Task: estimate the PBEsol on HSE06 geometries result for substitutional boron on the aluminum site paired with substitutional zirconium on the aluminum site in aluminum nitride (charge -1, spin 1, about Cs symmetry, nucleus: N with 1 B at 1.45 Å, 2 Al at 1.91 Å and 1 Zr at 2.13 Å, 2.13 Å from the atom with the most spin) (remark: sensitive to the k-mesh; the sign means little, as η is near 1).
Answer: ¹⁴N nuclear quadrupole coupling constant -0.58 MHz

Q: What does r²SCAN on HSE06 geometries give for substitutional cadmium on the gallium site paired with substitutional zinc on the gallium site in gallium(III) nitride (charge -1, spin 1/2, about C1 symmetry, nucleus: N with 3 Ga at 1.92 to 1.93 Å and 1 Zn at 2.02 Å, 3.07 Å from the atom with the most spin) (remark: the sign means little, as η is near 1)?
A: The ¹⁴N nuclear quadrupole coupling constant is -0.29 MHz.